First-principles data

Within rev-vdW-DF2, NbMo5 [No. 65] is found to have a volume of 15.9 Å³/atom.
Within DFT-r2SCAN, CaPdAlSi2 [No. 119] is found to have a volume of 17.5 Å³/atom.